Relaxed structures from a DFT study of these cases:
- tricarbonyl(trimethylenemethane)ruthenium adsorbed on a full inhibitor layer of (dimethylamino)dimethyl(octyl)silane (bound by SiMe2(nOct)(NMe2) → SiC12H28N* + ½ H2; 1.9 per nm²) on bare Ru(0001)
- the reaction Ru(tmm)(CO)3 → Ru(tmm)(CO)2* + CO* (Ru(tmm)(CO)3 = tricarbonyl(trimethylenemethane)ruthenium) at a full inhibitor layer of (dimethylamino)dimethyl(octyl)silane (bound by SiMe2(nOct)(NMe2) → SiC12H28N* + ½ H2; 1.9 per nm²) on bare Ru(0001)
- the reaction Ru(tmm)(CO)3 → Ru(tmm)(CO)3* (between the inhibitors; Ru(tmm)(CO)3 = tricarbonyl(trimethylenemethane)ruthenium) at a full inhibitor layer of (dimethylamino)dimethyl(octyl)silane (bound by SiMe2(nOct)(NMe2) → SiC12H28N* + ½ H2; 1.9 per nm²) on bare Ru(0001)
- the reaction Ru(tmm)(CO)3 → C7H5O3Ru* + H* (by C-H scission; Ru(tmm)(CO)3 = tricarbonyl(trimethylenemethane)ruthenium) at a full inhibitor layer of (dimethylamino)dimethyl(octyl)silane (bound by SiMe2(nOct)(NMe2) → SiC12H28N* + ½ H2; 1.9 per nm²) on bare Ru(0001)
- tricarbonyl(trimethylenemethane)ruthenium adsorbed on a full inhibitor layer of (dimethylamino)dimethyl(octyl)silane (bound by SiMe2(nOct)(NMe2) → SiC12H28N* + ½ H2; 1.9 per nm²), less one molecule per cell, on bare Ru(0001)
- the reaction Ru(tmm)(CO)3 → C7H5O3Ru* + H* (by C-H scission; Ru(tmm)(CO)3 = tricarbonyl(trimethylenemethane)ruthenium) at a full inhibitor layer of (dimethylamino)dimethyl(octyl)silane (bound by SiMe2(nOct)(NMe2) → SiC12H28N* + ½ H2; 1.9 per nm²), less one molecule per cell, on bare Ru(0001)
- the reaction Ru(tmm)(CO)3 → Ru(tmm)(CO)2* + CO* (Ru(tmm)(CO)3 = tricarbonyl(trimethylenemethane)ruthenium) at a full inhibitor layer of (dimethylamino)dimethyl(octyl)silane (bound by SiMe2(nOct)(NMe2) → SiC12H28N* + ½ H2; 1.9 per nm²), less one molecule per cell, on bare Ru(0001)
- the reaction Ru(tmm)(CO)3 → Ru(tmm)(CO)3* (between the inhibitors; Ru(tmm)(CO)3 = tricarbonyl(trimethylenemethane)ruthenium) at a full inhibitor layer of (dimethylamino)dimethyl(octyl)silane (bound by SiMe2(nOct)(NMe2) → SiC12H28N* + ½ H2; 1.9 per nm²), less one molecule per cell, on bare Ru(0001)

They can include metastable forms and reference structures, such as a clean host or a free molecule. Learned potentials proposed many of the starting structures, and made any amorphous part.

A slab (C31H62N2O3Ru101Si2), relaxed in r2SCAN+rVV10 with the first 50 atoms held:
201
Lattice="13.485 0 0 -6.7425 11.6784 0 0 0 30" pbc="T T F"
Ru 0 1.557 6
Ru 2.697 1.557 6
Ru 5.394 1.557 6
Ru 8.091 1.557 6
Ru 10.788 1.557 6
Ru -1.349 3.893 6
Ru 1.348 3.893 6
Ru 4.045 3.893 6
Ru 6.742 3.893 6
Ru 9.439 3.893 6
Ru -2.697 6.229 6
Ru 0 6.229 6
Ru 2.697 6.229 6
Ru 5.394 6.229 6
Ru 8.091 6.229 6
Ru -4.046 8.564 6
Ru -1.349 8.564 6
Ru 1.348 8.564 6
Ru 4.045 8.564 6
Ru 6.742 8.564 6
Ru -5.394 10.9 6
Ru -2.697 10.9 6
Ru 0 10.9 6
Ru 2.697 10.9 6
Ru 5.394 10.9 6
Ru 1.348 0.779 8.126
Ru 4.045 0.779 8.126
Ru 6.742 0.779 8.126
Ru 9.439 0.779 8.126
Ru 12.136 0.779 8.126
Ru 0 3.114 8.126
Ru 2.697 3.114 8.126
Ru 5.394 3.114 8.126
Ru 8.091 3.114 8.126
Ru 10.788 3.114 8.126
Ru -1.349 5.45 8.126
Ru 1.348 5.45 8.126
Ru 4.045 5.45 8.126
Ru 6.742 5.45 8.126
Ru 9.439 5.45 8.126
Ru -2.697 7.786 8.126
Ru 0 7.786 8.126
Ru 2.697 7.786 8.126
Ru 5.394 7.786 8.126
Ru 8.091 7.786 8.126
Ru -4.046 10.121 8.126
Ru -1.349 10.121 8.126
Ru 1.348 10.121 8.126
Ru 4.045 10.121 8.126
Ru 6.742 10.121 8.126
Ru 5.387 1.545 10.242
Ru 8.089 1.563 10.248
Ru 10.786 1.555 10.236
Ru 0.001 6.211 10.246
Ru 2.699 6.225 10.237
Ru 1.364 8.562 10.236
Ru 4.058 8.57 10.203
Ru 6.747 8.562 10.247
Ru 5.393 10.902 10.249
Ru -0.012 1.565 10.252
Ru 2.698 1.555 10.25
Ru -1.339 3.906 10.255
Ru 1.345 3.898 10.252
Ru 4.031 3.897 10.256
Ru 6.742 3.897 10.26
Ru 9.431 3.891 10.254
Ru -2.699 6.236 10.264
Ru 5.392 6.232 10.261
Ru 8.083 6.229 10.255
Ru -4.05 8.559 10.262
Ru -1.357 8.576 10.27
Ru -5.4 10.898 10.26
Ru -2.694 10.891 10.258
Ru -0.014 10.893 10.254
Ru 2.7 10.898 10.251
Ru 12.104 0.736 12.281
Ru 1.32 0.769 12.275
Ru 4.055 0.816 12.314
Ru 6.783 0.797 12.278
Ru 9.442 0.77 12.295
Ru 2.692 3.123 12.292
Ru 5.411 3.108 12.295
Ru 8.09 3.116 12.308
Ru 10.76 3.12 12.281
Ru 4.085 5.424 12.323
Ru -1.403 5.457 12.304
Ru 6.74 5.456 12.307
Ru 9.441 5.46 12.307
Ru -2.717 7.755 12.299
Ru 0.024 7.777 12.306
Ru 2.661 7.774 12.32
Ru 5.39 7.8 12.301
Ru 8.078 7.766 12.305
Ru -4.073 10.118 12.324
Ru 4.029 10.118 12.293
Ru 6.713 10.111 12.293
Ru 1.377 10.158 12.288
Ru -0.036 3.074 12.391
Ru -1.347 10.134 12.403
Ru 1.326 5.446 12.545
C 1.522 7.061 13.837
H 0.473 7.517 14.098
H -4.301 9.677 14.286
C 4.301 1.338 14.365
H 3.884 5.602 14.468
H 1.543 1.64 14.62
H 5.269 1.797 14.634
N -0.141 2.917 14.589
H 3.537 2.034 14.728
Si 0.741 4.551 14.683
H 4.885 7.923 14.674
N -1.304 10.279 14.722
H 6.959 0.088 14.779
H -0.03 0.835 14.818
H 11.474 1.964 14.81
H -2.083 3.74 14.81
H 1.987 7.112 14.826
H 0.81 10.095 14.778
H 9.025 3.368 14.906
H -2.401 8.464 14.941
H 6.025 10.262 14.951
C 0.552 1.725 15.082
C -1.5 2.878 15.143
H -1.334 5.973 15.149
C -4.19 10.428 15.11
H -5.078 11.058 15.1
H 8.763 5.787 15.186
H 6.282 6.019 15.245
H -0.666 8.336 15.224
C 0.021 10.759 15.16
H 4.681 4.261 15.296
Si -2.609 11.415 15.27
C -1.535 8.97 15.373
C 4.282 5.269 15.456
H 7.467 3.67 15.618
C -0.475 5.59 15.71
C 5.036 7.683 15.747
H 3.693 10.123 15.706
H 2.588 3.233 15.763
C 8.544 3.725 15.829
C 5.4 6.213 15.869
H 7.072 8.326 15.913
C 2.06 4.155 16.016
H -4.269 9.777 15.991
C 5.844 10.089 16.025
C 8.949 5.171 16.074
H 0.065 6.448 16.116
H 0.677 1.749 16.174
H -1.468 2.874 16.241
H 4.067 7.881 16.216
H 4.362 11.662 16.224
H 10.015 5.244 16.308
C 6.093 8.612 16.321
H 0.094 10.774 16.256
C 3.112 5.186 16.429
C 4.442 10.581 16.359
H -1.686 9.091 16.453
H 6.511 1.512 16.554
H -0.85 5.019 16.564
H 2.663 6.175 16.575
H 6.586 10.689 16.564
H 8.746 1.746 16.653
H 1.443 3.899 16.891
H 8.397 5.618 16.904
H 5.698 5.989 16.903
C 8.911 2.782 16.971
O 1.617 8.602 16.977
H 4.179 2.189 17.129
C 4.22 0.021 17.157
H 9.986 2.865 17.166
H 3.528 4.9 17.407
H 6.151 8.454 17.407
H 4.171 10.35 17.395
H 6.252 3.741 17.526
H -3.556 11.533 17.488
C 6.187 1.595 17.596
C 4.685 1.385 17.679
H -1.944 10.907 17.652
C 0.976 8.336 17.889
H 6.693 0.784 18.139
C 6.642 2.935 18.159
O -2.748 7.315 18.234
C 8.161 3.046 18.278
H 4.376 1.497 18.726
H 8.425 4.038 18.659
C -1.711 7.532 18.663
H 1.53 5.49 18.841
H 8.506 2.326 19.03
H 6.194 3.083 19.148
H -0.163 4.98 19.346
C 0.657 5.68 19.453
Ru 0.01 7.827 19.451
H 2.722 7.231 20.113
C -0.336 9.598 20.089
O -0.526 10.651 20.495
C 0.819 6.369 20.695
C 1.822 7.388 20.695
H -1.24 6.041 21.3
C -0.399 6.72 21.359
H 1.92 8.025 21.565
H -0.35 7.343 22.243

A slab (C31H62N2O3Ru101Si2), relaxed in r2SCAN+rVV10 with the first 50 atoms held:
201
Lattice="13.485 0 0 -6.7425 11.6784 0 0 0 30" pbc="T T F"
Ru 0 1.557 6
Ru 2.697 1.557 6
Ru 5.394 1.557 6
Ru 8.091 1.557 6
Ru 10.788 1.557 6
Ru -1.349 3.893 6
Ru 1.348 3.893 6
Ru 4.045 3.893 6
Ru 6.742 3.893 6
Ru 9.439 3.893 6
Ru -2.697 6.229 6
Ru 0 6.229 6
Ru 2.697 6.229 6
Ru 5.394 6.229 6
Ru 8.091 6.229 6
Ru -4.046 8.564 6
Ru -1.349 8.564 6
Ru 1.348 8.564 6
Ru 4.045 8.564 6
Ru 6.742 8.564 6
Ru -5.394 10.9 6
Ru -2.697 10.9 6
Ru 0 10.9 6
Ru 2.697 10.9 6
Ru 5.394 10.9 6
Ru 1.348 0.779 8.126
Ru 4.045 0.779 8.126
Ru 6.742 0.779 8.126
Ru 9.439 0.779 8.126
Ru 12.136 0.779 8.126
Ru 0 3.114 8.126
Ru 2.697 3.114 8.126
Ru 5.394 3.114 8.126
Ru 8.091 3.114 8.126
Ru 10.788 3.114 8.126
Ru -1.349 5.45 8.126
Ru 1.348 5.45 8.126
Ru 4.045 5.45 8.126
Ru 6.742 5.45 8.126
Ru 9.439 5.45 8.126
Ru -2.697 7.786 8.126
Ru 0 7.786 8.126
Ru 2.697 7.786 8.126
Ru 5.394 7.786 8.126
Ru 8.091 7.786 8.126
Ru -4.046 10.121 8.126
Ru -1.349 10.121 8.126
Ru 1.348 10.121 8.126
Ru 4.045 10.121 8.126
Ru 6.742 10.121 8.126
Ru 10.786 1.549 10.244
Ru 5.381 1.551 10.223
Ru 8.096 1.561 10.243
Ru -1.341 3.902 10.25
Ru 1.345 3.893 10.241
Ru -0.003 6.204 10.24
Ru 2.697 6.227 10.237
Ru 1.362 8.563 10.233
Ru 4.059 8.568 10.207
Ru -0.011 1.56 10.253
Ru 2.698 1.56 10.257
Ru 4.028 3.895 10.269
Ru 6.737 3.892 10.252
Ru 9.43 3.892 10.258
Ru -2.7 6.233 10.265
Ru 5.397 6.234 10.253
Ru 8.084 6.225 10.253
Ru -4.05 8.563 10.257
Ru -1.363 8.574 10.264
Ru 6.745 8.562 10.25
Ru -5.393 10.899 10.256
Ru -2.695 10.898 10.262
Ru -0.01 10.896 10.261
Ru 2.701 10.895 10.251
Ru 5.394 10.9 10.251
Ru 12.106 0.735 12.282
Ru 1.358 0.754 12.286
Ru 6.749 0.808 12.3
Ru 9.444 0.774 12.293
Ru 2.696 3.123 12.3
Ru 5.374 3.114 12.32
Ru 8.115 3.126 12.297
Ru 10.757 3.112 12.285
Ru -1.399 5.445 12.298
Ru 4.086 5.441 12.322
Ru 6.74 5.448 12.297
Ru 9.437 5.452 12.317
Ru -2.722 7.77 12.3
Ru 0.011 7.753 12.29
Ru 2.645 7.774 12.317
Ru 5.398 7.803 12.288
Ru 8.082 7.789 12.306
Ru -4.072 10.115 12.3
Ru 4.045 10.107 12.302
Ru 6.744 10.103 12.299
Ru 1.383 10.153 12.293
Ru 4.069 0.788 12.355
Ru -0.028 3.064 12.388
Ru -1.352 10.109 12.391
Ru 1.32 5.441 12.52
C 1.478 7.048 13.819
C 5.313 1.311 14.068
H 0.394 7.438 14.075
H 6.457 1.138 14.166
H 3.768 5.945 14.383
H 5.216 2.337 14.488
H 0.834 9.398 14.493
H 1.596 1.66 14.648
N -0.109 2.894 14.576
Si 0.828 4.497 14.66
N -1.15 10.162 14.698
H 0.043 0.797 14.755
H 11.505 1.953 14.818
H -2.05 3.728 14.792
H 9.408 5.494 14.781
H 1.911 7.115 14.823
H -4.357 11.1 14.898
H 0.75 11.113 14.93
H 5.899 7.012 15.046
H -1.314 8.069 14.966
H 3.866 8.418 14.978
H -2.851 8.932 14.977
C 0.584 1.703 15.062
C -1.468 2.87 15.138
H 4.933 4.824 15.107
C 0.282 10.14 15.086
H 4.37 10.876 15.147
Si 4.82 0.007 15.321
H 2.979 3.321 15.253
H 7.747 5.288 15.276
C 4.268 5.665 15.34
H 8.495 7.697 15.283
C -1.81 8.98 15.3
H -1.237 5.771 15.379
C 8.735 5.576 15.657
H 6.146 9.3 15.678
C -3.708 11.359 15.738
C 2.328 4.041 15.77
C -0.281 5.494 15.835
C 5.101 6.86 15.789
C 4.343 8.174 15.94
C 8.719 7.024 16.119
H 0.392 9.86 16.138
H 2.639 0.578 16.22
H 0.653 1.702 16.16
H 7.173 2.512 16.172
H -1.438 2.883 16.236
H 0.207 6.415 16.155
C 4.614 10.702 16.206
H 9.28 3.588 16.262
C 3.198 5.185 16.313
C 5.263 9.327 16.331
H -1.765 9.018 16.398
H -3.791 7.307 16.531
H -3.755 10.557 16.48
H 5.348 11.469 16.477
H 1.893 3.499 16.621
H 2.567 6.023 16.636
C 9.211 4.585 16.713
H -0.496 4.91 16.736
H 5.615 6.617 16.729
H 3.534 8.073 16.673
H 2.581 10.177 16.759
H 9.689 0.215 16.925
H 4.755 2.435 16.871
H 7.967 7.201 16.891
C 5.57 0.395 17.017
H 6.385 4.647 17.02
H 10.231 4.858 17.013
C 3.358 10.887 17.047
H 6.606 0.054 17.093
C 6.88 2.561 17.229
H 3.719 4.837 17.216
C 5.528 1.882 17.424
H 5.629 9.176 17.356
C 6.917 4.002 17.726
H -1.734 11.469 17.739
H 7.632 1.976 17.777
O 0.939 8.182 17.946
C 8.333 4.525 17.964
H 3.567 10.738 18.111
H 8.281 5.52 18.419
H 5.25 1.971 18.48
H 4.335 6.727 18.508
H 8.818 3.879 18.704
H 6.361 4.064 18.67
C 1.543 8.027 18.908
H 2.598 5.145 19.253
C 4.459 7.037 19.537
H 5.304 7.682 19.743
C 2.756 5.491 20.267
Ru 2.548 7.712 20.499
C 3.966 6.19 20.577
C 3.07 9.526 20.81
H 2.269 4.922 21.049
O 3.422 10.598 21
C 1.054 7.692 21.693
C 4.021 6.749 21.891
H 4.857 7.386 22.151
O 0.174 7.645 22.422
H 3.561 6.209 22.709

A slab (C24H56N2Ru100Si2), relaxed in r2SCAN+rVV10 with the first 50 atoms held:
184
Lattice="13.485 0 0 -6.7425 11.6784 0 0 0 27.5" pbc="T T F"
Ru 0 1.557 6
Ru 2.697 1.557 6
Ru 5.394 1.557 6
Ru 8.091 1.557 6
Ru 10.788 1.557 6
Ru -1.349 3.893 6
Ru 1.348 3.893 6
Ru 4.045 3.893 6
Ru 6.742 3.893 6
Ru 9.439 3.893 6
Ru -2.697 6.229 6
Ru 0 6.229 6
Ru 2.697 6.229 6
Ru 5.394 6.229 6
Ru 8.091 6.229 6
Ru -4.046 8.564 6
Ru -1.349 8.564 6
Ru 1.348 8.564 6
Ru 4.045 8.564 6
Ru 6.742 8.564 6
Ru -5.394 10.9 6
Ru -2.697 10.9 6
Ru 0 10.9 6
Ru 2.697 10.9 6
Ru 5.394 10.9 6
Ru 1.348 0.779 8.126
Ru 4.045 0.779 8.126
Ru 6.742 0.779 8.126
Ru 9.439 0.779 8.126
Ru 12.136 0.779 8.126
Ru 0 3.114 8.126
Ru 2.697 3.114 8.126
Ru 5.394 3.114 8.126
Ru 8.091 3.114 8.126
Ru 10.788 3.114 8.126
Ru -1.349 5.45 8.126
Ru 1.348 5.45 8.126
Ru 4.045 5.45 8.126
Ru 6.742 5.45 8.126
Ru 9.439 5.45 8.126
Ru -2.697 7.786 8.126
Ru 0 7.786 8.126
Ru 2.697 7.786 8.126
Ru 5.394 7.786 8.126
Ru 8.091 7.786 8.126
Ru -4.046 10.121 8.126
Ru -1.349 10.121 8.126
Ru 1.348 10.121 8.126
Ru 4.045 10.121 8.126
Ru 6.742 10.121 8.126
Ru 10.786 1.549 10.244
Ru 5.382 1.552 10.224
Ru 8.095 1.56 10.244
Ru -1.342 3.902 10.249
Ru 1.345 3.893 10.24
Ru -0.004 6.204 10.239
Ru 2.698 6.227 10.237
Ru 1.362 8.563 10.233
Ru 4.059 8.568 10.206
Ru -0.012 1.56 10.253
Ru 2.698 1.56 10.257
Ru 4.028 3.896 10.27
Ru 6.736 3.892 10.252
Ru 9.429 3.892 10.257
Ru -2.701 6.233 10.264
Ru 5.397 6.234 10.255
Ru 8.084 6.226 10.253
Ru -4.05 8.564 10.257
Ru -1.363 8.574 10.263
Ru 6.745 8.562 10.251
Ru -5.393 10.899 10.256
Ru -2.695 10.898 10.262
Ru -0.01 10.896 10.261
Ru 2.701 10.895 10.25
Ru 5.394 10.9 10.251
Ru 12.105 0.735 12.282
Ru 1.357 0.755 12.285
Ru 6.749 0.806 12.303
Ru 9.444 0.772 12.294
Ru 2.695 3.123 12.301
Ru 5.374 3.113 12.321
Ru 8.114 3.126 12.296
Ru 10.756 3.112 12.284
Ru -1.399 5.446 12.297
Ru 4.087 5.442 12.325
Ru 6.739 5.448 12.298
Ru 9.437 5.452 12.317
Ru -2.723 7.769 12.299
Ru 0.011 7.753 12.29
Ru 2.645 7.775 12.317
Ru 5.397 7.804 12.289
Ru 8.082 7.788 12.307
Ru -4.074 10.116 12.3
Ru 4.044 10.106 12.302
Ru 6.743 10.103 12.299
Ru 1.383 10.153 12.291
Ru 4.068 0.787 12.355
Ru -0.029 3.065 12.386
Ru -1.352 10.108 12.39
Ru 1.32 5.44 12.519
C 1.478 7.046 13.817
C 5.311 1.304 14.069
H 0.395 7.434 14.076
H 6.455 1.123 14.168
H 3.808 5.953 14.416
H 5.219 2.331 14.49
H 0.814 9.383 14.508
H 1.593 1.671 14.648
N -0.114 2.901 14.574
Si 0.823 4.502 14.661
H 9.421 5.473 14.743
N -1.168 10.153 14.705
H 0.043 0.805 14.75
H 11.498 1.962 14.815
H -2.053 3.737 14.788
H 1.919 7.113 14.817
H -1.36 8.06 14.948
H -2.887 8.942 14.949
H -4.37 11.108 14.893
H 3.867 8.408 14.988
H 0.735 11.084 14.984
C 0.581 1.711 15.06
C -1.473 2.878 15.134
C 0.258 10.112 15.111
H 4.359 10.895 15.128
H 4.933 4.834 15.196
H 7.763 5.249 15.24
H 5.922 7.007 15.191
Si 4.809 0.005 15.322
H 2.98 3.344 15.268
H 8.491 7.663 15.258
C -1.85 8.975 15.285
C 4.261 5.678 15.398
H -1.241 5.791 15.373
C 8.75 5.544 15.621
H 6.124 9.315 15.666
C -3.721 11.364 15.735
C 2.313 4.054 15.78
C -0.29 5.504 15.833
C 5.077 6.872 15.881
C 4.325 8.196 15.967
H 7.17 2.496 16.141
C 8.721 6.988 16.091
H 2.628 0.584 16.217
H 0.647 1.708 16.158
H -1.443 2.891 16.232
H 9.302 3.555 16.213
H 0.205 6.421 16.157
H 0.352 9.81 16.161
C 4.607 10.733 16.188
C 3.155 5.212 16.335
C 5.249 9.355 16.329
H -1.821 9.001 16.385
H 5.348 11.498 16.444
H -3.791 7.278 16.503
H -3.775 10.561 16.475
H 1.874 3.505 16.624
H 2.51 6.053 16.614
C 9.239 4.55 16.668
H -0.513 4.919 16.73
H 3.505 8.126 16.691
H 2.57 10.24 16.755
H 9.7 0.274 16.895
H 4.762 2.441 16.872
H 5.516 6.637 16.86
H 7.968 7.155 16.864
C 5.556 0.392 17.018
H 6.422 4.638 17.011
H 10.262 4.822 16.956
C 3.358 10.944 17.032
H 6.585 0.037 17.103
C 6.893 2.544 17.203
H 3.637 4.892 17.268
C 5.536 1.882 17.417
H 5.627 9.22 17.351
H 7.646 1.949 17.737
C 6.954 3.982 17.706
H -1.762 11.481 17.742
C 8.378 4.488 17.929
H 3.566 10.805 18.097
H 8.342 5.478 18.394
H 5.273 1.978 18.476
H 8.867 3.829 18.657
H 6.411 4.045 18.657

A slab (C31H62N2O3Ru101Si2), relaxed in r2SCAN+rVV10 with the first 50 atoms held:
201
Lattice="13.485 0 0 -6.7425 11.6784 0 0 0 30" pbc="T T F"
Ru 0 1.557 6
Ru 2.697 1.557 6
Ru 5.394 1.557 6
Ru 8.091 1.557 6
Ru 10.788 1.557 6
Ru -1.349 3.893 6
Ru 1.348 3.893 6
Ru 4.045 3.893 6
Ru 6.742 3.893 6
Ru 9.439 3.893 6
Ru -2.697 6.229 6
Ru 0 6.229 6
Ru 2.697 6.229 6
Ru 5.394 6.229 6
Ru 8.091 6.229 6
Ru -4.046 8.564 6
Ru -1.349 8.564 6
Ru 1.348 8.564 6
Ru 4.045 8.564 6
Ru 6.742 8.564 6
Ru -5.394 10.9 6
Ru -2.697 10.9 6
Ru 0 10.9 6
Ru 2.697 10.9 6
Ru 5.394 10.9 6
Ru 1.348 0.779 8.126
Ru 4.045 0.779 8.126
Ru 6.742 0.779 8.126
Ru 9.439 0.779 8.126
Ru 12.136 0.779 8.126
Ru 0 3.114 8.126
Ru 2.697 3.114 8.126
Ru 5.394 3.114 8.126
Ru 8.091 3.114 8.126
Ru 10.788 3.114 8.126
Ru -1.349 5.45 8.126
Ru 1.348 5.45 8.126
Ru 4.045 5.45 8.126
Ru 6.742 5.45 8.126
Ru 9.439 5.45 8.126
Ru -2.697 7.786 8.126
Ru 0 7.786 8.126
Ru 2.697 7.786 8.126
Ru 5.394 7.786 8.126
Ru 8.091 7.786 8.126
Ru -4.046 10.121 8.126
Ru -1.349 10.121 8.126
Ru 1.348 10.121 8.126
Ru 4.045 10.121 8.126
Ru 6.742 10.121 8.126
Ru 10.793 1.548 10.243
Ru -0.003 1.564 10.245
Ru 5.382 1.551 10.227
Ru 8.1 1.556 10.239
Ru 1.35 3.892 10.247
Ru 9.43 3.881 10.232
Ru -2.7 6.239 10.246
Ru 2.693 6.208 10.248
Ru 8.096 6.233 10.197
Ru -1.364 8.572 10.228
Ru 1.336 8.566 10.236
Ru 4.059 8.564 10.248
Ru 2.704 10.895 10.248
Ru 2.699 1.559 10.266
Ru -1.326 3.895 10.255
Ru 4.035 3.911 10.262
Ru 6.743 3.909 10.255
Ru 0.008 6.218 10.251
Ru 5.406 6.233 10.26
Ru -4.055 8.567 10.261
Ru 6.732 8.557 10.25
Ru -5.39 10.902 10.252
Ru -2.697 10.901 10.263
Ru -0.008 10.899 10.256
Ru 5.393 10.899 10.265
Ru 1.359 0.764 12.288
Ru 6.75 0.811 12.283
Ru 9.456 0.795 12.286
Ru 12.102 0.758 12.272
Ru 2.714 3.127 12.32
Ru 5.37 3.106 12.285
Ru 8.138 3.089 12.288
Ru 10.772 3.082 12.269
Ru 4.075 5.449 12.315
Ru 9.41 5.414 12.294
Ru -1.357 5.454 12.307
Ru 0.075 7.762 12.293
Ru 2.689 7.778 12.305
Ru 5.368 7.804 12.299
Ru 4.062 10.124 12.301
Ru 6.725 10.134 12.301
Ru -4.029 10.151 12.296
Ru 1.372 10.155 12.286
Ru 4.085 0.78 12.355
Ru -0.018 3.052 12.385
Ru -2.73 7.832 12.362
Ru 8.058 7.856 12.403
Ru -1.321 10.097 12.388
Ru 6.75 5.452 12.486
Ru 1.341 5.445 12.557
C -3.031 6.308 13.782
C 1.271 7.08 13.806
H 6.485 1.188 14.14
C 5.331 1.305 14.057
H 2.324 7.609 14.067
C 6.927 4.779 14.265
O -1.955 5.936 14.342
C 7.706 8.27 14.321
H 1.401 1.241 14.507
H 5.226 2.313 14.499
H 1 9.433 14.465
N -0.071 2.77 14.552
H 3.379 3.098 14.621
Ru 8.509 6.399 14.627
H -0.287 0.671 14.691
Si 1.093 4.218 14.656
N -0.966 10.198 14.666
H 0.92 11.205 14.683
H 11.411 2.148 14.79
H 4.56 5.541 14.834
H 0.872 7.097 14.822
H -1.816 3.909 14.872
H -4.16 10.777 14.936
C 0.424 1.46 14.971
H -0.965 8.11 14.968
H -2.553 8.868 15.027
O 7.275 9.158 14.993
C 0.476 10.253 14.982
C -1.404 2.942 15.149
O 6.58 4.011 15.102
H 2.921 6.074 15.057
C -1.511 8.989 15.309
H 3.537 9.95 15.292
Si -1.814 11.669 15.318
C 2.697 3.469 15.406
C 3.801 5.749 15.607
H 4.527 11.358 15.611
C -3.565 11.213 15.743
H 4.908 7.559 15.878
H 2.423 2.587 15.992
H -0.589 5.565 15.996
H 2.665 0.434 16.088
H 0.562 1.415 16.062
H 10.275 4.727 16.066
C 9.211 4.905 16.138
H 0.658 10.111 16.056
C 3.867 10.63 16.087
H 7.641 1.08 16.228
H -1.352 2.877 16.244
H 8.566 4.041 16.2
C 0.387 5.118 16.168
C 3.463 4.447 16.313
H -2.797 7.076 16.294
H 2.516 8.147 16.284
C -3.863 7.249 16.354
H -1.431 9.054 16.405
H 1.066 5.897 16.514
C 4.268 6.908 16.484
H 2.986 11.171 16.453
C 7.4 6.442 16.587
H -4.194 8.25 16.609
H -3.556 10.516 16.586
H 4.384 3.975 16.677
H 6.685 5.638 16.674
C 8.783 6.147 16.683
H 7.064 7.44 16.84
H 5.454 9.383 16.816
H 6.626 2.341 16.862
C 5.708 0.398 16.992
C 6.939 1.309 17.04
H 0.299 4.388 16.981
C 3.146 7.747 17.088
H 2.853 4.657 17.199
C 4.572 9.89 17.216
H 4.893 6.535 17.301
H -0.813 11.119 17.485
H 4.913 0.842 17.607
H 9.43 2.222 17.571
H 2.494 7.115 17.702
H 4.948 10.616 17.941
C 3.671 8.896 17.951
C 7.695 1.225 18.363
H 2.82 9.439 18.381
H 8.111 0.215 18.469
C 8.799 2.271 18.469
H 8.335 3.263 18.455
H 11.293 1.109 18.725
H 4.224 8.473 18.798
H 6.992 1.354 19.195
H 10.128 0.034 19.47
C 10.668 0.976 19.619
C 9.686 2.138 19.703
H 10.253 3.065 19.841
H 6.482 11.535 19.852
H 9.06 2.027 20.597
H 5.319 10.428 20.575
C 5.828 11.385 20.715
C 11.566 0.845 20.842
H 12.096 1.79 21.002
H 6.459 11.301 21.601
H 10.943 0.691 21.73
